First-principles data

With rev-vdW-DF2, we obtain for SiH2Cl adsorbed on Si-terminated tetragonal MoSi2(112) precovered with 4.0 PF3 per nm² (1.24 nm² cell) (remark: the surface itself rearranges; the layer rearranges into a lower form than its reference; an adsorbed state may be short-lived; the layer has a lower arrangement that the search missed; the search may have missed a lower arrangement of the layer) a shortest bond from adsorbate Si to surface Si of 2.37 Å, a Si-H bond length within the adsorbate of 1.49 Å and a Si-Cl bond length within the adsorbate of 2.09 Å.

With rev-vdW-DF2, we obtain for adsorbed SiBrCl2 on ZrSi2(021) (axes c < a < b) with Si termination a shortest bond from adsorbate Si to surface Si of 2.31 Å, a shortest bond from adsorbate Br to surface Zr of 3.13 Å, a Cl-Si bond length within the adsorbate of 2.07 Å and a Si-Br bond length within the adsorbate of 2.29 Å.